Computed values

According to PBEsol+DMFT, NiHfP [P$\bar{6}$m2, hexagonal] (biaxially strained by +2.4% in the (0001) plane, cell otherwise fixed) has a calculated band gap of 0.00 eV.
At the DD-r²SCANH level, ZnO [I4cm] (-3% biaxial strain in the (110) plane) shows a calculated band gap of 3.37 eV. In experiments on unstrained ZnO (adamantine, P63mc), the band gap is 3.3 eV (300 K).